Calculated properties

## Zr$_{2}$InN MAX phase, (11$\bar{2}$0)-plane biaxial strain: -1%
r²SCAN+SOC results
calculated band gap: 0.0 eV

## Sc8In2AlGa (Imm2)
HSE06 hybrid DFT results
volume: 22 Å³/atom

## ScRuZn$_{2}$ (I4/mmm), using the YRuZn$_{2}$ cell parameters
DFT (PBEsol) results
resistivity at 300 K: 20 μΩ cm

## HfZrS$_{3}$Se (Pm), -1% uniaxial deformation along [001]
rVV10 results
remark: without LO-TO splitting
highest zone-center phonon: 307 cm-1

## Cu$_{2}$ZnSnSeSTe$_{2}$ (Cm)
MACE-MPA-0 (machine-learned potential) results
volume: 26 Å³/atom

## K$_{2}$PbI$_{4}$ (C2/m)
PBE0 results
highest zone-centre vibration of the computed cell: 109.6 cm⁻¹

## Mg2Al2S3Te2 (P-3m1)
HSE06+D3 results
calculated band gap: 3.0 eV

## Ge3Si6C (R3m)
DFT (PBEsol) results
lowest optical phonon at the zone centre (negative if imaginary): 60.72 cm⁻¹

## TiAsPS$_{6}$ (R3)
PET-OMAD-S+D3(BJ) (machine-learned potential) results
volume: 20 Å³/atom

## B2PSb (R3m), at 8 GPa
r2SCAN meta-GGA results
volume: 14 Å³/atom

## TiTaGaC (P$\bar{3}$m1)
GAM results
calculated band gap: 0.0 eV

## Sr$_{3}$CuAg$_{2}$As$_{3}$ (R32), at a pressure of 6 GPa
r2SCAN meta-GGA results
volume: 22 Å³/atom

## Pb$_{4}$SiGe$_{3}$ (P3m1), (10$\bar{1}$0)-plane biaxial strain: -2.25%
AM05 results
volume: 31 Å³/atom

## Ti2MoAl (P42/mmc)
DFT (PBEsol) results
volume: 16 Å³/atom

## TiAgCo$_{4}$ (F$\bar{4}$3m)
DFT (PBEsol) results
remark: doubtful
elastic constant C44: 88.92 GPa
largest spin moment on one atom: 1.324 μB
Poisson's ratio (Hill average): 0.311
longitudinal speed of sound in a polycrystal: 5.732 km/s
transverse speed of sound in a polycrystal: 3.000 km/s
elastic Debye temperature: 434.3 K

## Ga$_{2}$Al$_{2}$S$_{2}$Te$_{3}$Se (P1)
PBEsol+D3 results
volume: 26 Å³/atom